Simulation summary

Compound & Symmetry & Case & Method & Remark & Result \\
\hline
alpha-quartz SiO$_{2}$ & P3$_{2}$21 & carbon–potassium complex (C$_{O}$–K$_{i}$), charge -1, C1 symmetry & PBEsol at r2SCAN's lattice & - & interatomic distance d_C–Si from the defect C, averaged over 3 adjacent Si atoms 1.761 angstrom \\
bare Mo(110) & - & reaction C3H10NSi* + H2 → C3H11NSi + H* at a full inhibitor layer of hexamethyldisilazane (bound by SiMe3(NHSiMe3) → SiC3H10N* + SiC3H9*; 1.3 per nm²), 1.54 nm² cell, gas at 10 Pa & transition-state theory on optB88-vdW//r2SCAN+rVV10 & r2SCAN+rVV10 missed its lab check on layers' densities and losses & E$_{a}$,des of the gaseous product at 250 °C (Arrhenius) 1.23 eV; log10 of the rate coefficient for desorption of the gaseous product in s⁻¹ at 250 °C 6.2 \\
an isolated pair of neutral Kr and Pt atoms & - & lowest electronic state found, classical scattering by the repulsive part of the potential, Pt striking Kr at rest, by laboratory energy & scalar-relativistic r2SCAN & not checked against measurements & −(1/N)(dE/dx)_n at E = 333 eV 694 eV Å²; −(1/N)(dE/dx)_n at E = 998 eV 1370 eV Å²; −(1/N)(dE/dx)_n at E = 3328 eV 2630 eV Å²; −(1/N)(dE/dx)_n at E = 9984 eV 4340 eV Å² \\
an O vacancy near the interface of amorphous Al2O3 on amorphous InGaZnO4 & - & 0.2 Å into the amorphous InGaZnO4 from interface 1, at a site bonded to 1 Al + 1 Ga + 1 Zn & HISS & one site in one model; a lower structure may be missing; the same calculation in HSE06 missed its lab check & disproportionation energy U_eff for 2 D^q → D^(q+1) + D^(q−1), q = +1 -1.25 eV \\
gaseous SiHI & - & name: iodosilylene & ωB97X-D3(BJ) & - & harmonic wavenumber of normal mode 1 of 3 in order of increasing frequency 376 cm-1; harmonic wavenumber of normal mode 2 of 3 in order of increasing frequency 765 cm-1; harmonic wavenumber of normal mode 3 of 3 in order of increasing frequency 2086 cm-1 \\
Ca$_{2}$Cu$_{6}$P$_{5}$ & I4/mmm & r2SCAN structure & LAK & - & areal ballistic conductance for transport normal to the (001) plane 0.152 ×10¹⁵ S/m²; areal ballistic conductance for transport normal to the (100) plane 0.246 ×10¹⁵ S/m²; areal ballistic conductance for transport normal to the (110) plane 0.241 ×10¹⁵ S/m²; areal ballistic conductance for transport normal to the (101) plane 0.245 ×10¹⁵ S/m²; areal ballistic conductance for transport normal to the (111) plane 0.240 ×10¹⁵ S/m² \\
H-covered Si(001)-2×1 & - & neutral Ge atom on Si's site, 2.36 nm² cell & HSE06-D3(BJ)//r2SCAN+rVV10 & r2SCAN+rVV10 missed its lab check & E(top layer) − E(layer 9) 0.09 eV; energy of the atom in the second layer relative to the ninth layer -0.02 eV; energy of the atom in the third layer between the dimer rows relative to the ninth layer -0.04 eV; layer-9-to-layer-3 segregation energy, beneath-dimer-row position, negative values favour segregation 0.04 eV; ΔE(9→4) between dimer rows, negative when favorable -0.04 eV; E$_{seg}$, 9th → 4th layer, under a dimer row (negative if favorable) 0.04 eV \\
amorphous phase of In-Ga-Zn-O with 1:1:2 cation stoichiometry & - & O atom (neighbours Zn at 1.94 Å (which has 4 O), Zn at 1.95 Å (4 O), In at 2.19 Å (6 O), In at 2.23 Å (6 O); 4.45 Å from the defect) at interstitial H (charge 0; as H on metal; nearest metals Zn at 1.7 Å, In at 1.8 Å, Zn at 2.7 Å, Ga at 3.3 Å and In at 3.4 Å) & LAK on r2SCAN geometries & a learned potential made the glass; the structure isn't a minimum in HSE06; this form is never the stable one in HSE06 & s-projected atomic spin population (PAW sphere) 0.002 electrons; atomic p spin population (PAW sphere) 0.106 electrons \\
amorphous phase of In-Ga-Zn-O with 10:1:1 cation stoichiometry & - & In atom (bonded to 5 O; 3.42 Å from the defect) at an O vacancy (charge +2; the missing O was bonded to 3 In; nearest metals In at 1.7 Å, In at 2.3 Å, In at 2.4 Å, In at 3.1 Å and In at 3.3 Å) & LAK on r2SCAN geometries & such values missed their lab check, which had only other elements; a learned potential made the glass; includes a lasting rearrangement of the glass & quadrupole coupling constant C_Q of ¹¹⁵In 131 MHz \\
bare W(110) & - & reaction Ru(EtCp)2 → C14H17Ru* + H* (by C-H scission; Ru(EtCp)2 = bis(ethylcyclopentadienyl)ruthenium) at a full inhibitor layer of bis(dimethylamino)dimethylsilane (bound by SiMe2(NMe2)2 → SiC4H12N* + C2H6N*; 1.3 per nm²), 1.48 nm² cell & optB88-vdW//r2SCAN+rVV10 & not checked against measurements; the inhibitors move aside, over an unknown barrier & reaction energy from the separated reactants to the adsorbed products -0.15 eV \\
charge-compensated W-doped monoclinic HfO$_{2}$ (P21/c) with W on 12.5% of the metal sites and metal vacancies on 6.25% of the metal sites & - & stress-free, one quasi-random Hf26W4O64 cell & r2SCAN+rVV10 & - & density 9.775 g/cm3; ω$_{eff}$ of the polar phonons 341 cm-1 \\
unsupported (100) nanosheet comprising 6 cationic layers of m-HfO$_{2}$ (P21/c) & - & with 2 × (O replaced by 2 F) on each face per 27 Å² cell & r2SCAN+rVV10 & not checked against measurements & surface stress along the 5.18 Å cell edge (tensile positive) 5.60 N/m; surface stress in the in-plane direction orthogonal to the 5.18 Å edge of the surface cell (positive values tensile) 2.30 N/m; abs. shear surface stress (along the 5.18 Å cell axis) 0.01 N/m \\